First-principles data

At the DFT-r2SCAN level, monoclinic ordered Ge<sub>0.375</sub>Sn<sub>0.375</sub>Si<sub>0.25</sub> (Cm) shows a Si–neighbour distance averaged over the 4 closest atoms of 2.479 angstrom and a Sn–neighbour distance averaged over the 4 closest atoms of 2.632 angstrom.

According to DFT-PBEsol, TiSi2O6 (Cc) has a Si–neighbour distance averaged over the 4 closest atoms of 1.627 angstrom and a Ti–neighbour distance averaged over the 4 closest atoms of 1.801 angstrom.

At the DFT-r2SCAN level, monoclinic Lu<sub>2</sub>SiGeO<sub>7</sub> (Cm) shows a Si–neighbour distance averaged over the 4 closest atoms of 1.637 angstrom.

According to DFT-r2SCAN, monoclinic Mg<sub>8</sub>SiGe<sub>3</sub>O<sub>16</sub> (Pm) has a Si–neighbour distance averaged over the 4 closest atoms of 1.647 angstrom and a Ge–neighbour distance averaged over the 4 closest atoms of 1.763 angstrom.

According to DFT-r2SCAN, monoclinic HfSi<sub>4</sub>Ge<sub>2</sub>C<sub>7</sub> (Cm) has a Si–neighbour distance averaged over the 4 closest atoms of 1.905 angstrom and a Ge–neighbour distance averaged over the 4 closest atoms of 1.982 angstrom.